Calculated properties

Y3Al(111) (space group Pm-3m), thickness t = 5.4 Å; DFT (LDA) (remark: doubtful: it includes the strain energy of another functional's geometry); specific surface energy 1.16 J/m2
V2Sn(101) (space group I4/mmm), thickness t = 6.1 Å; HSE12 (remark: doubtful: it includes the strain energy of another functional's geometry); specific surface energy 1.87 J/m2
WSTe(001) (space group F-43m), thickness t = 10.2 Å; hybrid DFT (HSE06) (remark: doubtful: it includes the strain energy of another functional's geometry); specific surface energy 0.36 J/m2
La2Ir2Pt2P3(100) (space group I-4m2), thickness t = 8.2 Å; DFT-PBEsol; specific surface energy 1.63 J/m2
InGaAsSb(110) (space group P2221), thickness t = 17.3 Å; PET-MAD-S 1.6 (machine-learned potential); specific surface energy 0.49 J/m2
Sr3Si2As4(001) (space group C2/c), thickness t = 6.2 Å; mBEEF (remark: doubtful: it includes the strain energy of another functional's geometry); specific surface energy 0.43 J/m2
Ga2PAs (space group P21/m), (010) surface, 13.7 Å film; HSE12 (remark: doubtful: it includes the strain energy of another functional's geometry); specific surface energy 0.83 J/m2
Ba2CaF6(010) (space group Immm), thickness t = 5.9 Å; HISS (remark: doubtful: it includes the strain energy of another functional's geometry); specific surface energy 0.61 J/m2
Mg3BN3(0001) (space group P63/m), thickness t = 11.2 Å; DFT (r2SCAN); specific surface energy 0.78 J/m2
BaPdNiGa(11-20) (space group R3m), thickness t = 4.3 Å; hybrid DFT (HSE06) (remark: doubtful: it includes the strain energy of another functional's geometry); specific surface energy 0.90 J/m2
zeta-V4C3(11-20), thickness t = 5.8 Å; DFT (LDA) (remark: doubtful: it includes the strain energy of another functional's geometry); specific surface energy 3.85 J/m2
SrV2O6(001) (space group C2/c), thickness t = 11.2 Å; PET-OMat-S (machine-learned potential); specific surface energy 0.40 J/m2
Ta2Ru(110) (space group P4/mmm), thickness t = 9.0 Å; r2SCAN+D3(BJ); specific surface energy 3.04 J/m2
ZrF4(001) (space group P21/c), thickness t = 11.5 Å; MACE-MPA-0 (machine-learned potential); specific surface energy 0.42 J/m2
Al2O3(110) (space group C2/c), thickness t = 9.3 Å; sX-LDA (remark: doubtful: it includes the strain energy of another functional's geometry); specific surface energy 1.54 J/m2 [measured: Al2O3 (phase not stated): mean surface energy 0.905 J/m² (face)]
Zn3S2Te(100) (space group Imm2), thickness t = 9.9 Å; hybrid DFT (HSE06); specific surface energy 0.32 J/m2